compound; method; remark; log10 of the reaction probability per collision (100 °C, high-pressure limit); log10 of the reaction probability per collision (200 °C, high-pressure limit); log10 of the reaction probability per collision (300 °C, high-pressure limit); log10 of the reaction probability per collision (400 °C, high-pressure limit)
gas-phase abstraction reaction of SiH2I2 with NH2 to give SiHI2 and NH3; transition-state theory with Eckart tunneling on ωB97M-V//ωB97X-D3(BJ); -; -5.0; -4.7; -4.5; -4.4
the gas-phase silylation RuOF4 + SiHCl3 → RuO(SiCl3)F3 + HF; transition-state theory with Eckart tunneling on ωB97M-V//ωB97X-D3(BJ); not checked against measurements; -24.9; -20.8; -18.1; -16.2